Calculated properties

compound, symmetry, case, theory, remark, result
Al₃Sc, No. 221, "antimony atoms randomly occupying aluminum lattice sites, defect-to-lattice-site ratio 2.9:100, corresponding to 4% of the aluminum positions", PBEsol, -, density 3.31 g/cm³; volume change from the perfect crystal with as many sites (uncertain by 0.5 points or more) 1.2 %
baddeleyite-type HfO₂, -, "W_Hf–Sn_Hf pair, charge -2, spin 1, about C1 symmetry, nucleus: W with 7 O at 1.97 to 2.21 Å, part of the defect and with the most spin", PBEsol on HSE06 geometries, "transition-metal guests' couplings missed their lab check; the orbital term is left out, and may be large; the isotropic part lacks core polarization", axial ¹⁸³W hyperfine coupling b (A∥ = a + 2b) -9.28 MHz
"InGaZnO₄ (amorphous, surface OH: 6.9 nm⁻²)", -, "band of the antisymmetric deformation of CH3 bonded to C (6 modes per cell) at the reacting site before the step O-H* + O-SiH2(NHtBu)* → (O)2SiH2* + tBuNH2 (earlier: SiH2(NHtBu)2 binds at O-H and loses NHtBu as tBuNH2), 1.2 nm² supercell", r²SCAN+rVV10, "such values missed their lab check in r2SCAN+rVV10; one small patch, and a learned potential made the glass", harmonic wavenumber (intensity-weighted mean) 1491 cm-1; harmonic wavenumber with D in place of H 1063 cm-1
protonolysis channel of the gas-phase TiBr₄ + CH₃C(O)OH reaction leading to Ti(CH₃C(O)O)Br₃ + HBr, -, -, ωB97X-D3(BJ), -, "activation entropy at 298 K and 1 bar (from separated reactants, singlet path) -153.3 J/(mol K); zero-point contribution to the activation enthalpy (from separated reactants, singlet path) -9.5 kJ/mol"
Cl on N's site beside Cl on N's site in free-standing monolayer h-BN, -, -, rev-vdW-DF2, not checked against measurements, binding energy (positive if they attract) (between neutral defects) 1.47 eV
"clean β-Mo₂N-structure W₂N(001), tetragonal phase", -, "ordered monolayer of the thiol C12H26S (R-SH → RS* + ½ H2, R = dodecyl), 5.46 × 10¹⁴ molecules/cm², 1 per cell", rev-vdW-DF2, -, number of gauche bonds in the tails 0 per cell; mean number of bonds to the surface 2 per molecule; mean bond length from the molecule's S to the surface's W 2.54 Å
alpha-cristobalite SiO₂ (101) surface carrying 4.9 × 10¹⁴ single silanols/cm², -, "band of the Hf-S stretch of SH bonded to Hf (mixed with the torsion of SH bonded to Hf; one mode per cell) at the reacting site after the step O-HfBr3* + H2S → O-HfBr2(SH)* + HBr (earlier: HfBr4 binds at O-H and loses Br as HBr), 1.6 nm² supercell", HSE06-D3(BJ), the product may have lower forms, mean length of the stretching bonds 2.467 Å
the reaction H2O2* → OOH* + H* on Mo(110) precovered with 2.3 (EtCp) per nm², -, 1.75 nm² cell, harmonic transition-state theory on RPBE//rev-vdW-DF2, "any barrier to entering the layer is left out; only an estimate, as no saddle converged; may be too fast, as any rise to the separated fragments isn't counted", "log10 of the reaction probability per collision from the gas (300 °C, if the layer doesn't block it) -4.8"
amorphous In-Zn-O with In:Zn = 1:3, -, "Zn atom (neighbours O at 1.97, 1.98 and 2.12 Å; H at 1.63 Å; nearest metal Zn at 2.93 Å; 1.63 Å from the defect) at interstitial H (charge -1; as H on metal; nearest metals Zn at 1.6 Å, Zn at 1.7 Å, Zn at 2.8 Å, Zn at 3.1 Å and Zn at 3.2 Å)", r2SCAN, "not checked against measurements; a learned potential made the glass; usually not the lowest form at this charge; includes a lasting rearrangement of the glass; without the cell's charged background, about 0.2 eV higher per unit of positive charge; with the core hole its sign may differ", initial-state Zn 1s binding-energy shift (relative to its element's mean in the defect-free film) 0.54 eV; initial-state Zn 1s binding-energy shift (relative to the same atom without the defect) 0.74 eV
amorphous InGaZnO_x (In/Ga/Zn molar ratio 2/1/1), -, "O atom (bonded to 4 In; 3.22 Å from the defect) at an O vacancy with one H 2.6 Å away (charge -1; as H on metal; the missing O was bonded to 1 In, 1 Ga and 2 Zn; the metals nearest to the vacant site are Ga at 1.6 Å, In at 1.7 Å, Zn at 2.2 Å, Zn at 2.3 Å and Zn at 3.6 Å)", r2SCAN, "such values missed their lab check; a learned potential made the glass; metals trap two of the electrons, and in HSE06 such forms are almost never as stable as charge +1", quadrupole coupling C_Q of ¹⁷O 1.97 MHz; field-gradient asymmetry η 0.89
diamond-cubic Ge, Fd-3m, "As on Ge's site next to Bi on Ge's site, in its lowest form at each charge", r2SCAN, the pair may not be bound, "lowest principal value of the elastic dipole (positive if it expands the crystal) (charge +2, Fermi level at the valence band top) 9.5 eV; middle principal value of the elastic dipole (positive if it expands the crystal) (charge +2, Fermi level at the valence band top) 10.1 eV; highest principal value of the elastic dipole (positive if it expands the crystal) (charge +2, Fermi level at the valence band top) 10.1 eV"
periclase (MgO), -, "Ti_Mg–B_Mg pair, charge 0, spin 3/2, about C1 symmetry, nucleus: O with 1 B at 1.54 Å and 5 Mg at 2.08 to 2.33 Å, 4.44 Å from the atom with the most spin", HSE06, a state with opposed spins is lower; the ground state is unsure, net p spin on the atom (in its PAW sphere) 0.021 electrons
hexagonal GaN, -, "Auᵢ, charge 0, spin 1/2, about C1 symmetry, nucleus: N with 3 Ga at 1.92 to 1.95 Å and 1 Au at 2.04 Å, 2.7 Å from the atom with the most spin", HSE06, -, principal ¹⁴N hyperfine value (smallest in size) 26.4 MHz; principal ¹⁴N hyperfine value (middle in size) 26.5 MHz; principal ¹⁴N hyperfine value (largest in size) 44.6 MHz; core-polarization part of the isotropic ¹⁴N hyperfine coupling -5.75 MHz
V_As + 2H defect close to the interface of Al₂O₃ on In₀.₅Ga₀.₅As(001) with cation termination, -, "interface 1 (cation-terminated upper (001) face of In₀.₅Ga₀.₅As under Al₂O₃), 2.0 Å into In₀.₅Ga₀.₅As", TASK, one site in one model; shallow levels aren't counted; includes a wider rearrangement of the stack, stable charge with the Fermi level at the VBM of In0.5Ga0.5As 1 e; stable charge with the Fermi level at the CBM of In0.5Ga0.5As -1 e
otherwise clean Si0.25Ge0.75(001)-2×1, -, "band of the bend of SiH bonded to two Ge and Si (the lower in wavenumber of 2 such; one mode per cell) at the reacting site before the step H* + H* → H2(g) (at neighbouring atoms of two dimers in one row (Si-H and Si-H)), 2.5 nm² supercell", rev-vdW-DF2, not checked against measurements, "infrared intensity (per cell, field normal to the surface) 0.0 km/mol"
amorphous Al₂O₃/amorphous InGaZnO₄ heterostructure, -, O atom (bonded to 1 Al at 1.81 Å and 2 Ga at 1.88 to 1.94 Å; 4.5 Å from the defect's centre; 0.1 Å into the amorphous Al2O3 from the interface) at an O vacancy (charge +2; 0.2 Å into the amorphous InGaZnO4 from the interface) in a stack, HSE06, one small model of the interface; includes a wider rearrangement of the stack, intrinsic-atomic-orbital (IAO) charge of O (ground state) -0.84 e
InAl₃P₄, No. 215, "Mnᵢ, ordered structure, atoms exchanged with the bulk elements", rev-vdW-DF2 with HSE06 band edges, a lower state may be missing; not checked against measurements, formation energy with Fermi level in mid gap 1.79 eV; most stable charge with Fermi level in mid gap 2 e
Rh, No. 225, "suspended (110)-oriented film, 1.21 nm in thickness,, 9-atomic-layer slab, ordered F adsorption on the top side at a coverage of 9.8 × 10¹⁴ atoms/cm², conduction along [11̄0] at 300 K", PBEsol on rescaled r²SCAN geometries, not checked against measurements; functionals differ widely on its moments, ballistic conductance per width 23.5 G₀/nm; ballistic conductance per cross-sectional area 1.52 ×10¹⁵ S/m²; ratio to the bulk's ballistic conductance per area 0.651; ratio to the bulk's conductivity (at the same constant relaxation time) 0.452; ratio to the clean film's ballistic conductance (along the same crystal direction) 0.863
gaseous Si(NMe2)2(OiPr), -, name: bis(dimethylamido)(isopropoxo)silicon, G0W0@ωB97X-D3(BJ)//ωB97X-D3(BJ), not checked against measurements, "binding energy of occupied level 25 (counted from the highest, with levels of like energy grouped) 27.5 eV; binding energy of occupied level 26 (counted from the highest, with levels of like energy grouped) 30.6 eV"
step in which adsorbed Cu(dmap)2 gives adsorbed Cu(CH₃N(CH₃)CH₂CH(CH₂)O)(dmap) and adsorbed H on Al-terminated θ-CuAl₂(001) precovered by 2.7 C₂H₅ per square nanometre, -, "1.83 nm² cell, dmap: 1-dimethylamino-2-propoxide", rev-vdW-DF2, the surface itself rearranges, C-H distance in the transition state (breaking bond) 1.64 Å; magnitude of the transition state's imaginary frequency (rigid slab) 1233 cm-1; net Bader charge on the adsorbate in the transition state -2.98 e; zero-point correction to the forward barrier -0.22 eV
gas-phase dissociation Te(NHMe)(NEtMe)⁺ → Te(NEtMe) + NHMe⁺ (rearranged), -, -, ωB97M-V//ωB97X-D3(BJ), not checked against measurements; the ion is at best metastable, dissociation energy at 0 K 0.83 eV
bcc W Σ9 (114)[11̄0] symmetrical tilt grain boundary containing Mg, -, "sitting substitutionally on W positions, solute excess counted as 4.69 solute atoms per nm²", PBEsol + spin-orbit coupling + Landauer transport, the same calculation in r2SCAN missed its lab check on pure metals' clean boundaries; may not be converged, specific resistance added to the clean boundary's 0.2 fΩ m²; specific resistance 1.79 fΩ m²; mean electron reflection probability 59.1 %; Landauer conductance per area 0.3298 ×10¹⁵ S/m²
"AlN(0001), with NH2 on three in four of the top Al atoms and NH3 on the rest", -, "C atom (in C5HF6O2, which has no bond to the surface; bonded to O and 2 C; one of 2 alike) of reacted hexafluoroacetylacetone (enol) (split into C5HF6O2 (with no bond to the surface) and H (on N)), coverage 1.00 per nm²", HSE06 ΔSCF on r²SCAN+rVV10 geometries, not checked against measurements; the slab has an unscreened polarization field; other products may be lower, "core-level C 1s binding-energy shift (relative to C bonded to O and 2 C in gaseous Hhfac, a mean over 2 such atoms) -3.47 eV"
oxidative attack of H₂O₂ together with HCl on the Si–Si bond of the silicon model cluster SiHF₂-SiH₃ in water, -, "3 extra explicit H2O, preassociated etchant at 1 mol/L, multistep oxidation", LC-ωPBE-D3(BJ)/SMD//B3LYP-D4, this method missed its lab check; the change with temperature is unreliable, "log10 of the Eyring rate per bond in s⁻¹ (80 °C, 1 mol/L of preassociated etchant) -2.4"